Simulation summary

| formula | system | theory | remark | reaction energy of filling the O vacancy (negative if favourable) (from ½N2, charge 0 when empty and -1 when filled, Fermi level at the conduction band minimum) [eV] | reaction energy of filling the O vacancy (negative if favourable) (from ½N2, charge +2 when empty and -1 when filled, Fermi level at the conduction band minimum) [eV] |
|---|---|---|---|---|---|
| substitutional nitrogen impurity (N_O) in amorphous In-Ga-Zn-O of composition In:Ga:Zn = 1:4:1 | avg. over sites | DFT-r2SCAN | a learned potential made the glass; not checked against measurements, and a related check on crystals missed | -0.11 | -0.27 |